Calculated properties

## hexagonal LaRhPtIn (space group P-6m2)
r²SCAN results
La 5d partial density of states at the Fermi level per eV per La atom: 0.62
La 4f partial density of states at the Fermi level per eV per La atom: 0.050
Rh 4d partial density of states at the Fermi level per eV per Rh atom: 0.45
Pt 5d partial density of states at the Fermi level per eV per Pt atom: 0.15
In 5s partial density of states at the Fermi level per eV per In atom: 0.056
In 5p partial density of states at the Fermi level per eV per In atom: 0.40

## KSrScBr6 (space group P-31c)
r²SCAN+rVV10 results
formation energy: -2.10 eV per atom